{"compound": "the gas-phase ion-pair formation e⁻ + C3F6 → C2F3⁻ + CF3⁺ + e⁻", "system": "parent molecule: hexafluoropropene", "method": "CCSD(T)//ωB97X-D3(BJ)", "remark": "not checked against measurements", "thermochemical threshold energy at 0 K [eV]": 11.37}
{"compound": "the gas-phase dissociation CH2tBu → CH3C(CH)(CH3)2 + H", "system": "parent molecule: neopentyl radical", "method": "PBE0-D3(BJ)//ωB97X-D3(BJ)", "remark": "not checked against measurements; a ground state's spin is unsure", "bond dissociation energy at 0 K [eV]": 4.51}
{"compound": "the Os adatom on Al-terminated CsCl-type OsAl(111)", "system": "ideal cut, lowest-energy termination", "method": "DFT (PBEsol)", "remark": "the same calculation in r2SCAN missed its lab check on pure metals' adatoms; this ideal face wouldn't be stable in equilibrium", "migration barrier [eV]": 1.69}
{"compound": "corundum (aluminum oxide)", "system": "Cr(Al), ground-state structure at each charge state q", "method": "HSE06 hybrid DFT", "remark": "the supercell may bias an open shell's anisotropy; not checked against measurements", "slope of the formation energy with tensile biaxial strain in the (001) plane (charge +1, Fermi level at the valence band top) [meV/%]": 35, "slope of the formation energy with tensile strain under uniaxial stress along [100] (charge +1, Fermi level at the valence band top) [meV/%]": 12}
{"compound": "the reaction MoI* + H* → Mo* + HI* on Si-terminated tetragonal MoSi2(112)", "method": "optB88-vdW//rev-vdW-DF2", "remark": "this method puts whole depositions too far uphill", "reaction energy (each species adsorbed separately) [eV]": 2.55}
{"compound": "hydrogenated amorphous SiCN with 21 atomic percent hydrogen (simulated as Si46N32C26H28)", "system": "reaction Si-H + NH3 → Si-NH2 + H2 of one molecule with one Si-H bond, at one 1.49 Å bond picked for a low product, with the attacked Si bonded to 1 H, 2 N and 1 C, and the leaving H to 1 Si", "method": "rev-vdW-DF2 on r²SCAN+rVV10 geometries", "remark": "the same calculation in r2SCAN+rVV10 missed its lab check on reaction energies; the glass is a bond-switching model; this glass's gap and easiest reactions may be those of defects", "reaction energy (from the free gas and the empty glass, with the by-product removed to the gas, negative if favourable) [eV]": -0.77}
{"compound": "bare W(110)", "system": "tricarbonyl(trimethylenemethane)ruthenium adsorbed, 1.13 nm² cell", "method": "r²SCAN+rVV10", "remark": "the adsorbed molecule has a nearly broken bond", "molecular adsorption energy (negative if bound) [eV]": -6.13}
{"compound": "h-boron nitride", "system": "Rh(B)", "method": "r²SCAN+rVV10", "remark": "the spin is unsure", "unpaired electrons (charge +2)": 0.0, "unpaired electrons (charge +1)": 1, "unpaired electrons (charge 0)": 0.0, "unpaired electrons (charge -1)": 1, "unpaired electrons (charge -3)": 1, "local moment on the Rh atom (charge +1, in its PAW sphere) [μB]": 0.53}
{"compound": "orthorhombic copper disulfide", "space_group": "Pnnm", "system": "(110)-oriented single crystal, current in the (110) plane at 90° to [001], completely diffuse boundary scattering at the surfaces", "method": "r²SCAN + a Boltzmann size-effect model", "remark": "not checked against measurements; its bulk resistivity comes from a calculation that missed its lab check", "thin-film resistivity at 295 K (5 nm thick) [μΩ cm]": 37.8, "thin-film resistivity at 295 K (10 nm thick) [μΩ cm]": 30.0, "thin-film resistivity at 295 K (20 nm thick) [μΩ cm]": 26.0}
{"compound": "the gas-phase dissociation GeI3⁻ → GeI2 + I⁻", "method": "ωB97M-V//ωB97X-D3(BJ)", "remark": "not checked against measurements", "dissociation energy at 0 K [eV]": 1.84}
{"compound": "tetragonal Ru2CaAs2", "space_group": "I4/mmm", "system": "cell and coordinates from the r²SCAN meta-GGA", "method": "HSE06 + Boltzmann transport with a constant mean free path", "remark": "the same calculation in r2SCAN missed its lab check", "ordinary weak-field Hall coefficient at 295 K (negative if electron-like) (field along a) [×10⁻¹⁰ m³/C]": 2.75, "ordinary weak-field Hall coefficient at 295 K (negative if electron-like) (field along c) [×10⁻¹⁰ m³/C]": -4.57, "ordinary weak-field Hall coefficient at 295 K (negative if electron-like) (averaged over directions) [×10⁻¹⁰ m³/C]": 0.312}
{"compound": "orthorhombic OsB2", "space_group": "Pmmn", "system": "r2SCAN structure, axes a < c < b", "method": "HSE06 + Boltzmann transport with a constant relaxation time", "remark": "the same calculation in r2SCAN missed its lab check on Hall coefficients for a constant mean free path; the mean Hall coefficient's sign depends on the scattering that is assumed", "ordinary weak-field Hall coefficient at 295 K (negative if electron-like) (field along a) [×10⁻¹⁰ m³/C]": 0.502, "ordinary weak-field Hall coefficient at 295 K (negative if electron-like) (field along b) [×10⁻¹⁰ m³/C]": 1.71, "ordinary weak-field Hall coefficient at 295 K (negative if electron-like) (field along c) [×10⁻¹⁰ m³/C]": 4.21, "ordinary weak-field Hall coefficient at 295 K (negative if electron-like) (averaged over directions) [×10⁻¹⁰ m³/C]": 2.14}